DFT results

densified glassy SiO$_2$, one Ar atom, guest in the most stable position of one cell, its centre 2.98 Å from the nearest atom of the empty glass, nearest guest–host pair Ar–O at 3.06 Å / rev-vdW-DF2 on r2SCAN+rVV10 geometries (remark: not checked against measurements; the glass is a bond-switching model) / solution energy (relative to the free gas, negative if bound): -0.17 eV
SiH3 adsorbed on hydroxylated monoclinic ZrO2(-111), with 4.5 bridging OH per nm², coverage 0.75 per nm², intact / r2SCAN+rVV10 (remark: not checked against measurements; a bond of the surface opens) / adsorption energy (negative if bound): -1.53 eV
8-cation-layer CeO$_2$(110) slab (fluorite, Fm-3m) in vacuum, H$_2$O coverage of 4 per 42 Å² on each side / r2SCAN+rVV10 (remark: not checked against measurements) / vertical distance from cation layer 1 to cation layer 2, counted from the surface and averaged over the upper and lower faces: 1.963 Å / vertical distance from cation layer 2 to cation layer 3, counted from the surface and averaged over the upper and lower faces: 1.896 Å / vertical distance from cation layer 3 to cation layer 4, counted from the surface and averaged over the upper and lower faces: 1.938 Å / vertical distance from cation layer 4 to cation layer 5, counted from the surface and averaged over the upper and lower faces: 1.906 Å
amorphous In-Ga-Zn-O (In:Ga:Zn = 2:1:1), O atom (neighbours Ga at 1.85 Å (which has 5 O), In at 2.08 Å (6 O), In at 2.13 Å (6 O)), quenched sample no. 2, free of defects, convolved with a 1 eV broadening function, energies calibrated on the observed peak of ZnO / r2SCAN with half a core hole (remark: not checked against measurements; a learned potential made the glass) / X-ray absorption cross-section σ at O K-edge peak 1 of 4: 1.10 Mb / maximum cross-section σ$_{max}$ of O K-edge absorption peak 2 of 4: 0.66 Mb / photoabsorption cross-section σ at the 3rd of 4 O K-edge peaks: 0.85 Mb / photoabsorption cross-section σ at O K-edge peak 4 of 4: 0.96 Mb
AgPd$_5$P (#123), r2SCAN lattice parameters and atomic positions / r²SCAN / ρ₀λ product along a (constant mean free path approximation): 13.1 ×10⁻¹⁶ Ω m² / (ρ₀λ)_c, constant mean free path: 12.9 ×10⁻¹⁶ Ω m² / resistivity-mean free path product ρλ in the constant-λ approximation (from the orientationally averaged conductivity): 13.0 ×10⁻¹⁶ Ω m²
clean Mo(110), bis(ethylcyclopentadienyl)ruthenium adsorbed on a full inhibitor layer of ethanol (bound by EtOH → C2H5O* + ½ H2; 5.9 per nm²), less one molecule per cell,, lateral cell area 1.54 nm², under 10 Pa of gas / transition-state theory on rev-vdW-DF2//r2SCAN+rVV10 (remark: not checked against measurements; the reference layer relaxed to a lower form; with estimated vibrations) / common logarithm of the fraction of sites occupied by the intact molecule at equilibrium at 250 °C, disregarding reactions: -9.6
free-standing (001) slab of polar orthorhombic (Pca21) HfO$_2$ with 4 cation layers, P$_s$ along c, 1 × (F⁻ adsorbed on the + face, F replacing O on the − face) per cell of area 26 Å² / r2SCAN+rVV10 (remark: not checked against measurements; the k-mesh can miss a band edge) / ionization energy (IE) of the surface toward which the polarization points: 6.34 eV / IP on the negative side of the polarization: 7.42 eV / electron affinity χ of the positively poled surface: 2.41 eV / electron affinity of the negative polar surface: 3.49 eV / theoretical E$_g$ (counting any surface states): 3.93 eV
amorphous In-Ga-Zn-O (In:Ga:Zn = 1:1:2), O atom (bonded to 2 In and 2 Zn; to 2 In and 1 Zn without the defect; 3.15 Å from the defect) at an O vacancy holding one H (charge -1; as H on metal; the missing O was bonded to 2 In and 2 Zn; nearest metals In at 1.7 Å, Zn at 1.9 Å, Zn at 2.0 Å, Zn at 2.6 Å and Zn at 3.3 Å) / r²SCAN (remark: not checked against measurements; a learned potential made the glass; it may ionize in a larger cell; metals trap two of the electrons, and in HSE06 such forms are almost never as stable as charge +1; includes a lasting rearrangement of the glass; without the cell's charged background, about 0.2 eV higher per unit of positive charge; with the core hole its sign may differ) / initial-state O 1s core-level binding energy shift relative to the O average in the defect-free film: -0.10 eV / initial-state contribution to the O 1s binding energy shift, referenced to the same atom with no defect present: 0.52 eV
gas-phase reaction C6H5NH2 + Si(O)(OSiH3)2 → Si(OH)(OSiH3)2(NHC6H5), second reactant: a molecular model of a silanone, which is an Si=O; surface modeled: silica / ωB97X-D3(BJ) / change in entropy from reactants to products at 298 K and 1 bar: -178.7 J/(mol K) / ΔZPE_rxn: 4.6 kJ/mol
HfZrO4 (Pc), Sb on Hf's site, polar orthorhombic phase, Hf and Zr in alternate (001) planes, charge -2, spin 1/2, about C1 symmetry, nucleus: Zr with 7 O at 2.13 to 2.35 Å, with the most spin / PBEsol on HSE06 geometries (remark: this charge is never the stable one; a lower, rearranged state exists) / Voronoi spin population of the atom: 0.244 electrons
diamond-cubic Ge (Fd-3m), Cu on Ge's site, net spin 2 μB at charge -1 and 1 μB at charge -2 / r²SCAN (remark: the spin is unsure; depends on the cell's size) / configuration coordinate displacement ΔQ for the -1/-2 transition: 1.48 amu^½ Å / largest single-atom relaxation between charge states -1 and -2: 0.05 Å
NiSi (#62), substrate-free layer, 0.84 nm thick, parallel to the (001) plane, conduction along [010] at 300 K, slab of 12 atomic layers cleaved to leave Si 0.59 Å above the underlying Ni plane on each face, ordered array of 5.9 Cl adatoms per nm² on the upper face / PBEsol on rescaled r2SCAN geometries (remark: not checked against measurements) / ballistic-limit G/W: 6.00 G₀/nm / G$_{ballistic}$/A: 0.557 ×10¹⁵ S/m² / Sharvin conductance per unit area relative to the bulk value: 0.965 / conductivity normalised by its bulk value at the same constant τ: 0.798